First-principles data

r2SCAN molecular dynamics run on bare monoclinic HfO2(-111), recoil ejection of Hf from the surface, kick along the outward normal to the Hf atom, which has 6 Hf-O bonds to the surface and lies 0.91 Å below the highest atom, 1.31 nm² cell at 0 K, one trajectory after a recoil of 17.38 eV, the departing fragment being the kicked atoms with any ligands that hung on them, less any that have broken away finished: force pulling the departing fragment back (at 13.65 fs) = 6.12 eV/Å, force pulling the departing fragment back (at 25.26 fs) = 6.51 eV/Å, force pulling the departing fragment back (at 41.1 fs) = 5.87 eV/Å, force pulling the departing fragment back (at 58.99 fs) = 5.46 eV/Å, force pulling the departing fragment back (at 78.66 fs) = 3.90 eV/Å, force pulling the departing fragment back (at 108.3 fs) = 4.36 eV/Å
r2SCAN molecular dynamics run on H/W(110) at a coverage of 7.1 atoms/nm², recoil ejection of WH from the surface, outward-normal kick to the whole WH group incl. shared ligands, 10 W-W, 2 W-H and 2 H-W bonds to the surface, W 1.07 Å below the highest atom, 0.85 nm² cell, 0 K, single trajectory at 11.43 eV recoil, departing fragment = kicked atoms plus ligands still attached, minus any that broke away finished: force pulling the departing fragment back (at 167.08 fs) = 0.73 eV/Å, force pulling the departing fragment back (at 215.22 fs) = 0.33 eV/Å, force pulling the departing fragment back (at 267.94 fs) = 0.20 eV/Å
r2SCAN molecular dynamics run on NH2- and NH-bearing amorphous Si3N4 in reconstructed form, with HF added at 3.4 per nm², recoil ejection of Si from the surface, kick along the outward normal to the Si atom and not to its ligands, which has 3 Si-N and 1 Si-F bonds to the surface or its ligands and lies 2.02 Å below the highest atom, 1.16 nm² cell at 0 K, one trajectory after a recoil of 19.0 eV, the departing fragment being the kicked atoms with any ligands that hung on them, less any that have broken away (remark: a learned potential made the glass) finished: force pulling the departing fragment back (at 112.81 fs) = 0.10 eV/Å, force pulling the departing fragment back (at 135.27 fs) = 0.03 eV/Å
r2SCAN molecular dynamics run on Si0.5Ge0.5(100)-(2 × 1) with singly H-capped dimer atoms and 6.5 × 10¹⁴ cm⁻² of H replaced by F, recoil ejection of F from the surface, kick along the outward normal to the F atom, which has 1 F-Si bond to the surface and is outermost, 1.22 nm² cell at 0 K, one trajectory after a recoil of 4.745 eV, the departing fragment being the kicked atoms with any ligands that hung on them, less any that have broken away (remark: may be off, as the trajectory didn't conserve energy well) finished: force pulling the departing fragment back (at 8.13 fs) = 3.83 eV/Å, force pulling the departing fragment back (at 18.5 fs) = 4.32 eV/Å, force pulling the departing fragment back (at 51.68 fs) = -0.16 eV/Å, force pulling the departing fragment back (at 102.69 fs) = 3.15 eV/Å
r2SCAN molecular dynamics run on α-cristobalite SiO2 (101) face, 4.9 single silanols per square nanometre, after adding 4.9 HF units per square nanometre, recoil ejection of F from the surface, kick along the outward normal to the F atom, which has no covalent bonds to the surface and lies 1.97 Å below the highest atom, 1.63 nm² cell at 0 K, one trajectory after a recoil of 3.608 eV, the departing fragment being the kicked atoms with any ligands that hung on them, less any that have broken away (remark: may be off, as the trajectory didn't conserve energy well) finished: force pulling the departing fragment back (at 8.79 fs) = 4.99 eV/Å, force pulling the departing fragment back (at 23.79 fs) = -0.27 eV/Å, force pulling the departing fragment back (at 39.16 fs) = 0.51 eV/Å, force pulling the departing fragment back (at 53.6 fs) = 4.68 eV/Å, force pulling the departing fragment back (at 68.94 fs) = -0.53 eV/Å, force pulling the departing fragment back (at 84.17 fs) = -0.65 eV/Å